{"formula": "(11-20)-oriented trigonal Hg₂SSe surface", "sg": "P3m1, trigonal", "case": "6.4 Å thin film", "xc": "DFT-PBEsol", "calculated E_gap [eV]": 1.21}
{"formula": "rhombohedral copper tantalum oxide CuTaO₃", "sg": "R-3c, rhombohedral", "xc": "DFT-PBEsol", "unit-cell parameter a [angstrom]": 5.168, "lattice parameter c [angstrom]": 14.21, "mass density [g/cm³]": 8.868, "mean nearest-neighbour distance [angstrom]": 1.978, "closest atom–atom distance [angstrom]": 1.973}
{"formula": "(110)-oriented cubic Ta surface", "sg": "Im-3m, cubic", "case": "7.0 Å thin film", "xc": "BLYP", "N(E) within ~0.2 eV of EF [states/eV per atom]": 1.405}
{"formula": "monoclinic zirconium titanium oxide ZrTi₃O₈", "sg": "P2/m, monoclinic", "case": "point defect F(O) (site 1 of 4), 1 out of 16", "xc": "DFT-PBE", "remark": "doubtful", "net spin magnetisation per cell [Bohr magnetons]": 0.274, "largest local magnetic moment (spin contribution) [Bohr magnetons]": 0.093}